Relaxed structures from a DFT study of the gas-phase oxidative addition Rh(Me-amd)(CO) + H2S → RhH(Me-amd)(SH)(CO); Me-amd: N,N'-dimethylacetamidinate

They can include metastable forms and fragments. Learned potentials proposed many of the starting structures.

A free molecule (5 C, 11 H, 2 N, 1 O, 1 Rh and 1 S atoms, singlet), relaxed in ωB97X-D3(BJ):
21
pbc="F F F"
Rh 0.377 1.105 -1.086
C 0.871 0.915 2.166
H 1.023 0.121 2.917
H 1.78 1.534 2.153
H 0.036 1.553 2.513
N 0.641 0.371 0.851
C -0.118 -0.687 0.599
C -0.634 -1.643 1.638
H -1.435 -1.164 2.223
H 0.168 -1.926 2.334
H -1.038 -2.551 1.174
N -0.379 -0.752 -0.699
C -1.163 -1.76 -1.37
H -2.199 -1.814 -0.992
H -1.212 -1.509 -2.438
H -0.706 -2.761 -1.282
C 1.146 2.808 -1.185
O 1.639 3.832 -1.266
H 1.742 0.586 -1.404
S -0.47 1.272 -3.198
H -0.07 2.471 -3.65

The reactants' complex (5 C, 11 H, 2 N, 1 O, 1 Rh and 1 S atoms, singlet), relaxed in ωB97X-D3(BJ):
21
pbc="F F F"
Rh -0.348 -1.464 0.014
C 0.361 0.425 -2.499
H 0.053 -0.352 -3.213
H 0.051 1.398 -2.919
H 1.466 0.412 -2.446
N -0.269 0.167 -1.226
C -0.141 0.982 -0.183
C 0.488 2.347 -0.248
H 1.579 2.256 -0.125
H 0.108 2.998 0.55
H 0.297 2.823 -1.219
N -0.578 0.403 0.931
C -0.333 0.969 2.237
H 0.743 1.106 2.46
H -0.744 0.295 3.003
H -0.833 1.946 2.364
C -0.115 -2.878 -1.13
O 0.037 -3.77 -1.842
S -0.454 -2.755 1.899
H 0.257 -3.883 1.724
H -1.624 -3.424 1.867

An intermediate (5 C, 11 H, 2 N, 1 O, 1 Rh and 1 S atoms, singlet), relaxed in ωB97X-D3(BJ):
21
pbc="F F F"
Rh 0.038 -1.529 0.363
C -2.171 0.196 -1.236
H -2.888 -0.638 -1.242
H -2.749 1.127 -1.101
H -1.689 0.233 -2.232
N -1.225 -0.002 -0.163
C -0.304 0.905 0.157
C -0.292 2.31 -0.376
H 0.069 2.307 -1.418
H 0.364 2.96 0.216
H -1.307 2.732 -0.377
N 0.619 0.376 0.949
C 1.851 1.048 1.293
H 2.471 1.297 0.411
H 2.446 0.391 1.942
H 1.666 1.98 1.857
C -0.821 -3.018 -0.32
O -1.355 -3.935 -0.753
S 1.906 -2.67 1.272
H 1.593 -2.131 -0.086
H 1.778 -3.937 0.846
